{"compound": "S3W", "space_group": "Pm-3m", "method": "PET-OMAD-S (machine-learned potential)", "lowest optical phonon frequency at Γ (imaginary shown as negative) [1/cm]": 48.42}